First-principles data

crystal  symmetry  case  method  remark  result
Ca₂RuCoSn₄  #6  -  r2SCAN  -  computed band gap 0.00 eV
ZrPtIn (110) surface  #216  t_film = 4.5 Å  SG4  doubtful: it includes the strain energy of another functional's geometry  surface energy per unit area 1.56 J/m²
PdNi₂Ag₃In₉  #156  -  r2SCAN  -  average DOS within approximately ±0.4 eV of the Fermi level 0.290 states/eV per atom
FeRh₂Pt (100) surface  #119  t_film = 5.7 Å  r2SCAN  -  E_vac − EF 4.87 eV
BaCaZnSe₃  #63  La_Ca center, 1 out of 6  r2SCAN  -  computed widest DOS gap near the Fermi level EF 2.234 eV; computed HOMO-LUMO energy gap ΔEHL 0.000 eV
Cr3MnO8  Cm  -  PBEsol  -  Hill-averaged shear modulus GH 72.91 GPa; VRH-averaged elastic modulus E 193.8 GPa; max. atomic spin moment ms 2.606 μ_B; Poisson's ratio νH in the Hill approximation 0.329; aggregate compressional wave velocity VP 8.082 km s⁻¹; transverse sound velocity vt of the polycrystalline aggregate 4.080 km s⁻¹
TaIrNiZn  I-4m2  (100) surface, 3.9 Å film  r2SCAN  -  E_vac − EF 4.30 eV
Ti₃Co  #63  neutral Oᵢ center, 24-site supercell  r²SCAN+rVV10  -  average DOS within approximately ±0.4 eV of the Fermi level 1.063 states/eV per atom
RaAg₂SiSe₄  #23  -  HSE06  -  computed band gap 1.46 eV
MgZn3Si2O8  Imm2  Au substituting for Mg, 1 in 4  rev-vdW-DF2  doubtful: it includes the strain energy of another functional's geometry  substitution energy 7.54 eV
Al₅P₄As  #8  neutral v_Al center (site 1 of 5), 50-site supercell  r2SCAN  doubtful: the run may have ended in a false, metastable or unconverged electronic or spin state  computed widest DOS gap near the Fermi level EF 1.043 eV; computed HOMO-LUMO energy gap ΔEHL 0.058 eV
Ba₄Hg₂As₃P  #8  -  HSE06  -  density ρ 6.239 g/cm3; mean nearest-neighbor separation 2.933 Å; unit-cell parameter a 17.33 Å; unit-cell parameter b 4.565 Å; length of lattice vector c 8.117 Å; β angle of the conventional unit cell 90.29 °
Ni₂AuCuSn₄ (101̄0) surface  #164  t_film = 3.5 Å  GAM  -  E_vac − EF 4.18 eV
BaSr₂Pd (001) surface  #63  t_film = 5.2 Å  r2SCAN  -  mean nearest-neighbor separation 3.143 Å; slab thickness between the outermost nuclei 3.790 Å; separation of the closest pair of atoms 3.095 Å
TiAu4Zn3  P4/mmm  Cu substituting for Au, 1 in 16  r2SCAN  -  substitution energy 0.39 eV
TlHfS2Cl  P21/m  (001) surface, 8.4 Å film  r2SCAN  -  ionization potential (IP) 6.44 eV